| Compound | Symmetry | System | Theory | Remark | Mean electron mass [electron masses] |
|---|---|---|---|---|---|
| Sc3InN4 | R-3m | +2.4% uniaxial strain along [1-100] | PBEsol | doubtful | 0.41 |